DFT results

[PBEsol] cadmium zinc selenide CdZnSe2 (R-3m, no. 166): volume = 20.2 Å³/atom
[HSE06@PBE] ZnSnO2 (P4mm): calculated band gap = 2.24 eV
[PBE] PtPdAuIn (Pmm2), -0.5% biaxial strain in the (001) plane: density of states within about 0.2 eV of the Fermi level = 0.283 states/eV per atom, mean Fermi velocity = 8.412 10⁵ m/s, energy relative to the unstrained cell = 0.514 meV/atom, mean in-plane stress, positive in tension = -0.992 GPa
[PBE] TiWC (P3m1): density of states within about 0.2 eV of the Fermi level = 0.328 states/eV per atom, mean Fermi velocity = 2.192 10⁵ m/s, Drude plasma energy (mean over directions) = 1.639 eV, Drude plasma energy (in the basal plane) = 1.538 eV, Drude plasma energy (along c) = 1.825 eV, resistivity times mean free path, ρλ (mean over directions) = 46.28 10⁻¹⁶ Ω m²
[PET-MAD-S 1.6 (machine-learned potential)] Sn3C3Si2 (P3m1, no. 156): elastic constant C44 = 60.62 GPa
[vdW-DF-cx] NbSeTe (P63mc), on the lattice of MoSeTe: density of states within about 0.2 eV of the Fermi level = 1.191 states/eV per atom
[PBE+U] Eu-Rh-Zn compound Eu3RhZn10 (Pmmm, no. 47): lattice constant a = 4.230 Å, lattice constant b = 4.440 Å, lattice constant c = 16.06 Å
[LDA] ZrWGeSi3 (Amm2, no. 38), at the lattice parameters of TaWGeSi3: density of states within about 0.2 eV of the Fermi level = 0.339 states/eV per atom
[r2SCAN+rVV10] CdCl2-type nickel chloride, ε_biax = -3% in the (0001) plane (remark: doubtful): mean electron effective mass = 1.59 m_e
[PBE] lead zirconium tin oxide Pb2ZrSnO6 (Amm2, no. 38): calculated band gap = 2.33 eV
[PET-OMat-S (machine-learned potential)] Cr4GaSiC2 (P-6m2, no. 187): shear modulus (Hill average) = 106.9 GPa, Young's modulus (Hill average) = 268.4 GPa, elastic constant C11 = 304.8 GPa, elastic constant C12 = 98.94 GPa, elastic constant C13 = 130.9 GPa, elastic constant C33 = 321.0 GPa
[r2SCAN] silver copper oxide AgCu3O2 (Cmce, no. 64): hole mass (harmonic mean over directions) = 0.522 m_e